| Crystal | Symmetry | System | Theory | Remark | Result |
|---|---|---|---|---|---|
| SrTlB2O6 | R-3 | - | MACE-MPA-0 (machine-learned potential) | without LO-TO splitting | maximum zone-center phonon frequency (no LO-TO splitting) 1044 1/cm |
| NpLi3S4 | No. 69 | - | SevenNet-l3i5 (machine-learned potential) | - | Voigt–Reuss–Hill shear modulus 27.06 GPa; Hill-averaged Young's modulus 67.38 GPa; polycrystalline Poisson's ratio ν (Hill average) 0.245; longitudinal wave velocity of the polycrystalline aggregate 4.286 km/s; vt (polycrystal) 2.490 km/s; θD from elastic constants 311.8 K |
| NiFe3Nb2 | No. 166 | up-up-down magnetic order | GGA-PBEsol | - | DOS near EF (about ±0.2 eV) 1.558 states/eV per atom; spin polarization P close to the Fermi level 4.11 %; highest spin moment of any atom 0.908 μ_B; relative energy ΔE (FM start = 0) 78.70 meV per Fe atom |
| In5BAs4Sb2 | No. 156 | - | GGA-PBEsol | - | lowest zone-centre optic mode frequency (negative when imaginary) 24.22 1/cm |
| Ta3BC3 | No. 44 | - | HSE | - | calculated energy band gap 0.00 eV |
| ZnCuAgSiSe4 | No. 82 | - | SCAN0 | - | strong optical absorption onset E_onset at 10 μm⁻¹ 3.301 eV; R at 589 nm 21.54 %; index of refraction at 589 nm 2.732; extinction coefficient k at 589 nm 0.007; index of refraction at 193 nm 2.586; extinction coefficient k at 193 nm 1.679 |
| Mg2Ti5 | No. 12 | +1.5% uniaxial deformation along [010] | EAM (force field) | - | atomic volume 19.2 A^3/atom |
| Po3Bi2 | No. 166 | - | PET-MAD-S 1.6+D3(BJ) (machine-learned potential) | - | elastic stiffness coefficient c44 25.92 GPa; polycrystalline Poisson's ratio ν (Hill average) 0.334 |
| NiFe7 | No. 47 | -2.25% (001) biaxial strain, out-of-plane dimension fixed | r²SCAN | - | DOS near EF (about ±0.2 eV) 0.508 states/eV per atom; spin polarization P close to the Fermi level -48.07 %; highest spin moment of any atom 2.967 μ_B; ΔE vs. the undeformed cell 16.40 meV per atom; average of the two in-plane principal stresses (tension taken as positive) -10.95 GPa |
| Sn2MgP2 | No. 36 | - | PET-MAD-S 1.6 (machine-learned potential) | - | lowest zone-centre optic mode frequency (negative when imaginary) 46.43 1/cm |
| wolframite InTaO4 | P2/c | -0.5% biaxial strain in the (001) plane | HSE | - | longest center-to-vertex distance in the O coordination polyhedron 2.126 Å; ε⊥ (normal to the (001) plane) 0.445 % |
| Fe2VC | No. 33 | -0.75% uniaxial deformation along [100] | SevenNet-0 (machine-learned potential) | - | ΔE vs. the undeformed cell 0.312 meV per atom; tension-positive uniaxial stress -1.307 GPa |
| NiSr3Sb2O9 | No. 164 | - | revTPSS | doubtful: it includes the strain energy of another functional's geometry | ΔEf -2.07 eV/atom |
| NaIrF6 | R-3m | - | SevenNet-0 (machine-learned potential) | - | elastic stiffness coefficient c11 -14.64 GPa; elastic stiffness coefficient c12 62.03 GPa; elastic stiffness coefficient c13 20.69 GPa; elastic stiffness coefficient c33 44.32 GPa; elastic stiffness coefficient c44 -2.29 GPa |
| Pd2EuSi2 | No. 129 | - | MS-B86bl | - | ΔEf -0.82 eV/atom |
| VTe2 | P63mc | - | r²SCAN+rVV10 | - | magnetic moment per atom 0.45 Bohr magnetons per atom |